[HSE06 hybrid DFT] MnP-type iridium monosilicide, (110)-oriented surface, 7.0 Å slab (remark: doubtful: it includes the strain energy of another functional's geometry): E_surf = 2.30 J m⁻²